First-principles data

Crystal  Space group  System  Method  Remark  Result
KVBrCl5  #44  -  hybrid DFT (HSE06)  -  volume 31.4 Å³/atom
Cs2SbOF5  #107  -  hybrid DFT (HSE06)  -  computed smallest direct gap 5.056 eV
CsHgInI6  #149  -  r2SCAN+D4  doubtful  hole mass (harmonic mean over directions) 2.267 m_e
In2SbSe  #123  -  TM  -  volume 25.8 Å³/atom
InGa2BSb4  #6  (001) biaxial strain, ε = +2%  WC  doubtful: the average over energy may be far from the value at the Fermi level itself, and can even change the other way  density of states within about 0.2 eV of the Fermi level 0.057 states/eV per atom
HfPtHg  P21/m  -  TM  -  volume 18.4 Å³/atom
AgIr7  #123  -  GFN1-xTB (tight binding)  -  volume 15.6 Å³/atom
Zn2HgSbI3  Pm  -  PET-OMAD-S (machine-learned potential)  without LO-TO splitting  highest zone-center phonon frequency 221 cm-1